Simulation summary

HSE predicts that vanadium replacing Hf in monoclinic hafnium dioxide [#14] (charge 0, spin 1/2, about C1 symmetry, nucleus: O with 1 V at 2.08 Å and 3 Hf at 2.15 to 2.25 Å, 2.08 Å from the atom with the most spin) has an isotropic ¹⁷O hyperfine coupling a of 2.93 MHz, an axial ¹⁷O hyperfine coupling b (A∥ = a + 2b) of 2.05 MHz, a quadrupole coupling eQVzz/h of ¹⁷O of -1.88 MHz, a field-gradient asymmetry η of 0.64, a net spin on the atom (in its Voronoi cell) of -0.005 electrons and a net s spin on the atom (in its PAW sphere) of -0.001 electrons.
r2SCAN on HSE06 geometries gives a Nb(Zr) center in monoclinic zirconium oxide [#14] (charge 0, spin 1/2, about C1 symmetry, nucleus: O with 3 Zr at 2.16 to 2.28 Å and 1 Nb at 2.17 Å, 2.17 Å from the atom with the most spin) (remark: in a test radical the isotropic part was over 25% off the all-electron value) an isotropic ¹⁷O hyperfine coupling a of -1.58 MHz and an axial ¹⁷O hyperfine coupling b (A∥ = a + 2b) of -3.67 MHz.